| formula | system | theory | remark | result |
|---|---|---|---|---|
| film of NiSi (111) on SnSe (100) [Pnma] | - | r2SCAN+rVV10 with HSE06 band edges | this method failed a lab check: a barrier's change between two metals on one substrate | electron barrier 0.23 eV; hole barrier 0.75 eV |
| amorphous Ti0.8Hf0.2O1.45N0.36 on GaN | - | r2SCAN with hybrid band edges | a learned potential made the glass; this method failed a lab check: barrier for electrons | electron barrier 0.434 eV |
| Ba2ZrS4 (001) covered by CaMoO4 (001) | - | r2SCAN+rVV10 | - | work of separation 0.75 J/m²; shortest distance across 2.85 Å; interface dipole 0.62 eV |
| crystalline MoAlN2 on amorphous HfSiO4 with 4.5 O/nm² between them | - | r2SCAN | a learned potential made the glass | work function of the parted electrode 5.482 eV |
| Fm-3m PbS(111) on P21/c NdCuS2(001) | - | r2SCAN+rVV10 | - | work of separation 0.50 J/m²; shortest distance across 2.76 Å; interface dipole -0.61 eV |
| TaPd3 on BAs(001) | - | r2SCAN | - | interface energy 0.91 J/m² |
| film of Ni (001) on In2O3 (11−20) (corundum structure) | - | r2SCAN+rVV10 | this method failed a lab check: a work of adhesion's change between two substrates | work of separation 2.30 J/m²; work of adhesion (at most twice the metal's surface energy) 2.30 J/m²; contact angle 102 degrees |
| P41212 TeO2(110) on I-42d AgGaS2(101) | - | r2SCAN+rVV10 | - | work of separation 0.58 J/m²; shortest distance across 1.89 Å; interface dipole -0.96 eV |
| 4H-SiC channel with an a-Nb0.7Hf0.3O2.35 dielectric | - | r2SCAN with hybrid band edges | a learned potential made the glass; this method failed a lab check: barrier for electrons | electron barrier 0.071 eV |
| HfB2/AlGaAs2 (001) Schottky contact | - | r2SCAN with HSE06 band edges | this method failed a lab check: a barrier's change between two contacts on one III–V crystal; this method failed a lab check: a barrier's change between two nitrides or other such compounds on Si or Ge | electron barrier 0.59 eV; hole barrier 1.15 eV |
| Cu2ZnGeSe4 (001) covered by ScGe (010) | - | r2SCAN+rVV10 | - | shortest distance across 2.61 Å; interface dipole -1.28 eV |
| Ni2In3/InP (110) Schottky contact | - | r2SCAN with HSE06 band edges | this method failed its lab check | electron barrier 0.40 eV; hole barrier 0.93 eV |
| 1L-HfSSe/1L-PtTeS | - | r2SCAN+rVV10 with HSE06 band edges | this method failed a lab check: barrier for holes | hole barrier from the lower sheet into the upper -0.246 eV |
| Sn/ZnS (110) Schottky contact | - | r2SCAN with HSE06 band edges | this method failed a lab check: a barrier's change between two contacts on one III–V crystal; this method failed a lab check: a barrier's change between two nitrides or other such compounds on Si or Ge | electron barrier 1.39 eV; hole barrier 1.96 eV |
| Mg/CdS (10-10) Schottky contact | - | r2SCAN | - | interface energy -1.64 J/m² |
| film of largely disordered Ca on a-Al2O3, interfacial oxygen 4.5 nm⁻² | - | r2SCAN | a learned potential made the glass | work function of the parted electrode 2.842 eV |
| Te (10-10) covered by Ti2O (0001) | - | r2SCAN+rVV10 | - | shortest distance across 2.56 Å; interface dipole 0.15 eV |
| film of Bi (0001) on LaScO3 (100) (orthorhombic perovskite type) | - | r2SCAN+rVV10 with HSE06 band edges | - | electron barrier 2.95 eV |
| ZrSe3 (001) covered by Pt2Si (101) | - | r2SCAN+rVV10 | this method failed a lab check: work of separation | work of separation 0.94 J/m² |
| R-3m Sb(0001) on I41/a CaZnF4(001) | - | r2SCAN+rVV10 with HSE06 band edges | this method failed a lab check: a barrier's change between two metals on one substrate | electron barrier 1.83 eV; hole barrier 5.99 eV |
| film of YCu5 (10-10) on TiO2 (101) [I41/amd] | - | r2SCAN+rVV10 with HSE06 band edges | this method failed a lab check: a barrier's change between two metals on one substrate | electron barrier 0.06 eV; hole barrier 3.53 eV |
| Ca2PI (0001) covered by TaGe2 (0001) | - | r2SCAN+rVV10 | - | shortest distance across 2.88 Å; interface dipole 0.89 eV |
| KNO3 (11-20) covered by Cu (110) | - | r2SCAN+rVV10 | - | shortest distance across 2.08 Å; interface dipole 1.47 eV |
| tellurium occupying Ge or Si lattice sites at the interface of Si0.5Ge0.5 on (111)-oriented silicon | 1.95 x 10^14 cm^-2 | r2SCAN | the alloy is an ordered stand-in | energy relative to the main interface site (in place of Si, in the interior of Si0.5Ge0.5) 0.23 eV |
| monolayer GaSe on Tl(10-10) | - | r2SCAN+rVV10 | - | unrelaxed work of separation 0.320 J/m²; spacing 3.114 Å; work function of the contact 3.667 eV; change of vacuum level on adding the sheet 0.193 eV |
| Lu2O3 (100) covered by tetragonal MoO2 (001) | - | r2SCAN+rVV10 | - | shortest distance across 1.76 Å; interface dipole 2.31 eV |
| perovskite CaSnO3 (010) covered by LaOF (001) | - | r2SCAN+rVV10 | - | work of separation 2.18 J/m²; shortest distance across 2.04 Å; interface dipole 0.12 eV |
| bismuth occupying the germanium site at the interface of GaAs grown on (110)-oriented germanium | 1.46 x 10^14 cm^-2 | r2SCAN | - | segregation energy (from the interior of Ge) 0.00 eV |
| I4/mmm La2BiO2(103) on P-62m TaN(10-11) | - | r2SCAN+rVV10 | - | work of separation 1.76 J/m²; shortest distance across 2.03 Å; contact potential -0.58 eV |
| cubic GeTe (100) covered by Cu2CdSiTe4 (001) | - | r2SCAN+rVV10 | - | work of separation 0.57 J/m²; shortest distance across 2.59 Å; interface dipole 0.03 eV |
| LaVO4 (001) covered by CdTe (110) | - | r2SCAN+rVV10 | - | work of separation 0.51 J/m²; shortest distance across 2.31 Å; interface dipole 0.18 eV |
| NbCo2 on ZnO(0001) | - | r2SCAN | - | interface energy -0.65 J/m² |